Computed values

compound, space group, method, result
(211)-oriented W3V surface, No. 225, r2SCAN meta-GGA, γ_surf 3.7 J m⁻²
RhRu3Nb4Li3Ge4, No. 215, HSE06 hybrid DFT, calculated smallest valence-to-conduction band separation at the same k-point 1.90 eV; mass per unit volume 8.28 g/cc
SnBaTl2Te4, No. 114, r2SCAN+rVV10, net magnetic moment μ 0.0 μB per atom
Sn4Ag3KSi6As12, No. 160, r2SCAN+rVV10, heat of formation -0.1 eV per atom
CsTaO3, R-3, Slack's formula on r2SCAN's elastic constants, lattice thermal conductivity at 300 K from the Slack model 2.8 W/m-K
VCoAs, F-43m, r2SCAN meta-GGA, mean atomic volume 14 Å3/atom
CuAgBaSiTe4, No. 9, HSE06 hybrid DFT, HSE06 BTE lattice thermal conductivity κL in the best-conducting direction at 300 K 0.80 W/m-K
Ti6SiC4, No. 63, r2SCAN meta-GGA, "ωp,mid/ωp,max (principal values) 0.74; solar absorptance of a flat surface 49 %; visible light transmittance of a film 10 nm thick 22 %; −Re(ε)/Im(ε) at a wavelength of 633 nm 0.00; reflectance at 633 nm 51 %; reflectance difference between polarizations at 633 nm 3 points"